Calculated properties

## VNbO4 [Pmma]
r2SCAN results
unit-cell parameter a: 6.201 Å
cell parameter along the b axis: 3.971 Å
c: 8.595 Å

## K2MgC2O6 [R-3m, rhombohedral], point defect V_C (q = 0), periodic cell with 44 atoms
LDA results
net spin magnetic moment per cell: 4.001 μB
largest atomic spin magnetic moment: 1.020 μB

## Ru2Al3 [I4/mmm], Bi substituting for Ru, 1 in 10
WC results
remark: doubtful: it includes the strain energy of another functional's geometry
substitutional energy: 4.02 eV

## BCTSe [Ama2, orthorhombic], vanadium replacing Sn, 1 out of 4
PBEsol results
net spin magnetic moment per cell: 1 μB
largest atomic spin magnetic moment: 1.082 μB